First-principles data

crystal  space group  case  method  remark  result
Nb5Sb4  I4/m  (110) surface, ending in Sb over Nb  r2SCAN  -  tensile surface stress averaged over directions -0.3 N/m
zinc blende SiGe  F-43m  tin–tin complex (Sn_Ge–Sn_Ge), ordered mixed crystal  r2SCAN  Sn_Ge–Sn_Ge(0) can rearrange into a lower defect  lowest energy found relative to the nearest pair (charge 0, 5.55 Å apart) -0.02 eV
FeTi3S6  P-31c  (0001) surface plane, Ti termination above 3 S and, on the other side, 3 S termination above FeTi2  r2SCAN  -  mean surface energy 0.88 J/m²; mean tensile surface stress averaged over directions 0.0 N/m
monoclinic HfO2  P21/c  lithium–carbon complex (Li_i–C_O)  HSE06  the host may rearrange around C_O–Li_i(+7); C_O–Li_i(+7) may not be converged; C_O–Li_i(+5) may not be converged  transition level above valence band (+7/+5) 1.84 eV; transition level below conduction band (+7/+5) 3.84 eV
Ca3MgTe4  P4/mmm  (110) surface plane, Ca3MgTe4 termination above Ca3MgTe4  r²SCAN+rVV10  -  surface energy 0.4 J/m²
B-type Dy2O3  -  (010) surface plane, Dy2O3 termination above Dy2O3  r2SCAN  -  outer atoms move out from slab middle (Dy) -0.12 Å
Ho3Co2Ge3  Cmcm  (010) surface, ending in 2 Ho over 2 Ge  r2SCAN  -  outer atoms move out from slab middle (Ho) -0.13 Å
Ca3VN3  Cmcm  carbon replacing nitrogen, Wyckoff position 8g (0.19, 0.62, 0.25)  r²SCAN with HSE06 band edges  -  emission width at 300 K (electron capture at charge 0) 0.36 eV